First-principles data

Formula  Symmetry  System  Theory  Remark  Result
Al4 Ba3 Zn1  Pmmn  (0 0 1) surface plane, top layer Ba, then ZnAl₂  r2SCAN meta-GGA  -  WF 2.4 eV
Ac1 Ag1 Ca1 Te3  P2₁/m  Te monovacancy (V(Te)), 2e (0.75, 0.25, 0.99), under optimal growth conditions for forming this defect  r2SCAN+rVV10 with HSE06 band edges  further charges may be stable  midgap formation energy 2.30 eV
gallium mononitride (GaN)  -  Sn–Be defect pair (Sn(Ga)–Be(Ga))  HSE06 hybrid DFT  -  binding energy E_b (> 0 is attractive) for Fermi level at the valence band maximum 0.15 eV; binding energy E_b (> 0 is attractive) for Fermi level in the middle of the gap 0.56 eV; binding energy E_b (> 0 is attractive) for Fermi level at the conduction band minimum 0.56 eV; binding energy E_b (> 0 is attractive) for neutral pair from neutral constituents 3.35 eV
copper(I) tetrathiophosphate (Cu₃PS₄)  Pmn2₁  interstitial H (Hᵢ)  HSE06 hybrid DFT  further charges may be stable  (+/-) level relative to the valence band maximum 0.63 eV; (+/-) level's depth below the conduction band minimum 1.61 eV
zinc-blende GaP  F-43m  Cd on Ga's site next to interstitial H  HSE06 hybrid DFT  -  metastable (-/2-) level relative to the valence band maximum 1.56 eV; metastable (-/2-) level's depth below the conduction band minimum 0.68 eV
Cd1 Ga4 P4 S1  R3m  In incorporated on the Cd sublattice (In(Cd)), optimal growth conditions for forming the defect  r2SCAN with HSE06 band edges  further charges may be stable  midgap formation energy 0.26 eV
4H-carborundum  -  vacancy–Ga defect pair (V(Si)–Ga(Si))  r2SCAN meta-GGA  Ga_Si–v_Si(0) can rearrange into a lower defect; Ga_Si–v_Si can rearrange into a lower defect; v_Si can rearrange into a lower defect  binding energy E_b (> 0 is attractive) for Ga(Si) (q = 0) + V(Si) (q = 0) → (Ga(Si)–V(Si)) (q = 0) 0.18 eV
Ag1 Al1 Hg2 Te4  I4̄2m  (0 0 1) surface plane, top layer a half layer of Hg, then 2 Te, from the bulk band edges  HSE06 hybrid DFT  -  CBM depth below vacuum 4.3 eV